First-principles data

According to rev-vdW-DF2, MoO2(acac)2 adsorbed on Mo(110) precovered with 9.1 H per nm² (1.75 nm² cell, acac: acetylacetonate) has a shortest adsorbate-surface Mo-Mo bond length of 2.76 angstrom, a closest C(ads)–Mo(surf) contact of 2.35 angstrom, a closest O(ads)–Mo(surf) contact of 2.02 angstrom, a longest intra-adsorbate C-C bond length of 1.53 angstrom, a longest intra-adsorbate Mo-O bond length of 2.22 angstrom and a longest intra-adsorbate C-O bond length of 1.40 angstrom.